Calculations on F on O's site in amorphous InGaZnO4 (at an O site originally bonded to Ga at 1.82 Å, In at 2.10 Å, In at 2.11 Å, Fermi level at the conduction band minimum, against ½F2 and ½O2) with r2SCAN (remark: a learned potential made the glass; not checked against measurements; one site in one model; in a larger cell the conduction band may take its electrons; includes a lasting rearrangement of the glass) yield a formation energy (charge -1) of 0.71 eV.
With r²SCAN+rVV10, we obtain for the etch step (*N)2SiF2 + HF(g) → (*N)SiF3 + *NH (HF breaking the Si-N back bond, with a neighbouring group of the surface as the proton's relay; once the site has reacted with 1 HF; the site also has a dative bond to *NH) on amorphous Si3N4 surface terminated with 4.3 NH2 and 4.3 NH per nm² (at the Si that starts bonded to F at 1.64, F at 1.68, N at 1.86, N at 1.96 and N at 1.97 Å, whose 1.86 Å bond breaks, 1.16 nm² cell) (remark: one patch of a glass that a learned potential made; one site of one small amorphous model; the surface is metastable, as it has a lower form) a highest occupied level of the slab (before the step, relative to vacuum) of -5.22 eV, a lowest unoccupied level of the slab (before the step, relative to vacuum) of -1.50 eV, a change in the cell's outward dipole (at the transition state, from the surface before the step) of 0.01 e Å and a Hirshfeld charge of the reacting Si atom (at the transition state) of 0.61 e.